Compound & Space group & System & Method & Remark & Result \\
\hline
(11-20)-oriented AuMn2C surface & R-3m & 7.2 Å film & GGA-PBEsol & - & density of states within about 0.2 eV of the Fermi level 0.632 states/eV per atom; spin polarisation near the Fermi level -29.76 %; largest spin moment on one atom 2.647 μB \\
ferroelectric LiNbO3 & R3c & Si substituting for Li, 1 in 8 & HSE & doubtful: it includes the strain energy of another functional's geometry & substitution energy 3.1 eV \\